{"compound": "HfIr4Sn4Ti3", "space_group": "P-43m", "method": "DFT-r2SCAN", "compression modulus [GPa]": 157}
{"compound": "N5Zr4", "space_group": "C2/m", "method": "DFT-PBEsol", "compression modulus [GPa]": 219}
{"compound": "Hf2Nb5Te2", "space_group": "I4/mmm", "method": "r2SCAN+rVV10", "compression modulus [GPa]": 76}
{"compound": "TiNb4O5", "space_group": "P4/mmm", "method": "DFT-r2SCAN", "compression modulus [GPa]": 254}
{"compound": "MnPd2Sc", "space_group": "P4/mmm", "method": "DFT-r2SCAN", "compression modulus [GPa]": 127}
{"compound": "NNbO3Ti", "space_group": "C2/m", "method": "r2SCAN+U", "compression modulus [GPa]": 186}
{"compound": "Mo3O8", "space_group": "Cmmm", "method": "DFT-r2SCAN", "compression modulus [GPa]": 216}
{"compound": "Ga2N4SiZn", "space_group": "I-42m", "method": "DFT-r2SCAN", "compression modulus [GPa]": 207}
{"compound": "Au2CuTaTe4", "space_group": "P-42m", "method": "r2SCAN+rVV10", "compression modulus [GPa]": 35}
{"compound": "BBeO5Ta", "space_group": "P21/c", "method": "DFT-r2SCAN", "compression modulus [GPa]": 195}
{"compound": "Zn2Ni3O8", "space_group": "P63mc", "method": "r2SCAN+U+rVV10", "compression modulus [GPa]": 184}
{"compound": "wurtzite MgTe", "space_group": "P63mc", "method": "r2SCAN+rVV10", "compression modulus [GPa]": 38}